With DFT-LDA, we obtain for orthorhombic BaLi2Al (space group Cmcm) a theoretical band gap of 0.0 eV.

Calculations on tetragonal Ti2RhNiAg2Al2 (space group P-4m2) with PET-OMat-S (machine-learned potential) yield a cell volume per atom of 15 Å3/atom.

With PET-MAD-S 1.6 (machine-learned potential), we obtain for orthorhombic MgZnLa2Sn2 (space group Immm) (remark: without LO-TO splitting) a highest phonon wavenumber at q = 0 (without LO–TO splitting) of 224 cm^-1.

With r2SCAN+rVV10, we obtain for tetragonal BaAuZn2Ga (space group I4mm) (remark: doubtful: it includes the strain energy of another functional's geometry) a ΔHf of -0.5 eV/atom.

With r2SCAN meta-GGA, we obtain for orthorhombic Y2TaN3O (space group Immm) a cell volume per atom of 14 Å3/atom.

Calculations on trigonal GaAlPAs (space group P3m1) (+3% biaxial strain parallel to (0001)) with DFT (PBEsol) yield a perpendicular strain ε⊥ along the (0001) normal of -1.247 %.

With r2SCAN meta-GGA, we obtain for tetragonal Na2Sc2As2O (space group I4/mmm) a density of states N(E) averaged over approximately EF ± 0.2 eV of 0.066 states/eV per atom.

Calculations on trigonal BaHg2P2 (space group P-3m1) (same cell size and shape as RaHg2P2) with HSE06 hybrid DFT yield a density of states N(E) averaged over approximately EF ± 0.2 eV of 0.031 states/eV per atom.

With vdW-DF-cx, we obtain for hexagonal U2NiZnSn2 (space group P-6m2) a density of states N(E) averaged over approximately EF ± 0.2 eV of 1.470 states/eV per atom, a spin polarization near the Fermi level of 33.91 % and a largest single-site spin moment (m_max) of 2.164 Bohr magnetons.

With rev-vdW-DF2, we obtain for TiSTe (space group Aem2) a cell volume per atom of 24 Å3/atom.

With DFT (PBEsol), we obtain for tetragonal strontium thioaluminate (space group I422) a bulk modulus B0 of 40 GPa.

With MACE-MPA-0 (machine-learned potential), we obtain for tetragonal Co4Ga (space group I4/m) (-2.4% biaxial strain parallel to (001)) an elastic strain energy of 9.815 meV atom⁻¹ and an avg. in-plane stress (+ = tension) of -6.141 GPa.

Calculations on tetragonal Ni8CuRhAl10 (space group I4/mmm) (+4.5% biaxial strain parallel to (001)) with PET-OMat-S (machine-learned potential) yield a cell volume per atom of 13 Å3/atom.

Calculations on cubic AgYPo2 (space group Fd-3m) with DFT (PBEsol) yield a cell volume per atom of 30 Å3/atom.

Calculations on cubic La3Cu4Si4 (space group I-43m) with SevenNet-l3i5 (machine-learned potential) yield a longitudinal wave velocity of the polycrystalline aggregate of 4.223 km/s, a transverse sound velocity vt of the polycrystalline aggregate of 1.972 km/s and a θD from the mean sound velocity of 247.0 K.

With DFT (PBEsol), we obtain for tetragonal Fe3Co4Sn (space group P4/mmm) a ΔHf of 0.0 eV/atom.